Within EAM (force field), FeCoPtPdNi8 [#6] is found to have a vt (polycrystal) of 2.468 km s⁻¹ and a θD^el of 365.3 K.